Cu<sub>2</sub>WS<sub>4</sub> (copper tungsten sulfide), two-dimensional crystal, both in-plane lattice constants changed by +2% by rev-vdW-DF2 (remark: without LO-TO splitting) → highest-frequency Γ mode without LO–TO splitting 441 cm-1